Simulation summary

Crystal & Symmetry & System & Functional & Remark & Result \\
\hline
Bi4Ba3 & Cmcm & - & r2SCAN+rVV10 & - & volumetric mass density 7.54 g/cm³; energy above the lowest-energy combination of other phases 14 meV/atom; cohesive energy Ec 3.39 eV per atom; DOS(EF) 0.22 per eV per atom \\
MoW2 & Fd-3m & - & DFT (r2SCAN) & - & formation energy from the elements 0.5 eV per atom \\
(1 0 1)-oriented AlMg2AgTe4 surface & I-42m & - & DFT (r2SCAN) & - & surface energy per unit area 0.4 J/m^2 \\
MoVSe2S2 & P-6m2 & - & r2SCAN+rVV10 & - & calculated energy band gap 0.0 eV \\
(2 0 3)-oriented SnHgAg2Te2Se2 surface & P1 & - & HSE06, as a correction to r2SCAN+rVV10 & a learned potential puts a cut that couldn't be used 0.09 J/m² lower & HSE06 ionization potential of the most stable surface 5.54 eV; E_vac − EC (HSE06) 4.92 eV \\
Hf3Ti2Ge3 & P63/mcm & (0001) surface & the study of adsorption in HSE06 (starting from r2SCAN's structures) & - & ΔE_H* (HSE06) -1.66 eV; ΔE_N* (HSE06) -2.93 eV; hydrogen adsorption energy minus nitrogen adsorption energy with the HSE06 hybrid functional 1.27 eV \\
NaCl-type neodymium monoselenide & - & - & r2SCAN+rVV10 & 4f moments left out & magnetic moment 0.0 μB per atom \\
Ca2SnO4 & Pbam & - & r2SCAN (on a learned potential's structures, which DFT didn't relax again where its forces were small, with any size correction from that potential's own relaxations) & - & interstitial Cu migration barrier along the lowest-energy path 0.519 eV \\
(1 1 1)-oriented antiperovskite InTi3C surface & - & - & DFT (r2SCAN) & - & surface energy per unit area 2.4 J/m^2 \\
Ni2Ir & I4/mmm & - & DFT (r2SCAN) & - & formation energy from the elements 0.1 eV per atom \\
ZnCa2Ge2O7 & P-421m & - & DFT (r2SCAN) & without LO-TO splitting & highest phonon wavenumber at q = 0 (without LO–TO splitting) 858 cm⁻¹ \\
Y15Ge16VO56 & Cm & - & DFT (r2SCAN) & - & volumetric mass density 5.90 g/cm³; energy above the lowest-energy combination of other phases 7 meV/atom; cohesive energy Ec 6.08 eV per atom \\